DFT results

HSE12 gives the (001) face of LaBiO4 [C2/c] (10.3 Å thick) a CBM depth below vacuum of 4.28 eV.
HISS predicts that the (101) face of gadolinium orthoniobate [I4_1/a] (4.7 Å thick) has a CBM depth below vacuum of 1.08 eV.